TlPbBr3 [Pm-3m]
functional: PET-OMAD-S (machine-learned potential)
lowest zone-center optical phonon frequency (negative if imaginary): -46.20 cm^-1

FeRhCu2 [P4/mmm, no. 123]
functional: DFT (PBEsol)
lowest zone-center optical phonon frequency (negative if imaginary): 161.7 cm^-1

ordered Zr0.75Hf0.25O2 [Pmm2, no. 25], +4.5% [100]/[010] shear strain
functional: DFT (PBEsol)
lowest zone-center optical phonon frequency (negative if imaginary): 82.74 cm^-1
mean high-frequency relative permittivity: 5.493
n_avg (long-wavelength limit, mean over directions): 2.344

La2Ta2C3 [C2/m]
functional: PET-OMat-S (machine-learned potential)
lowest zone-center optical phonon frequency (negative if imaginary): 98.56 cm^-1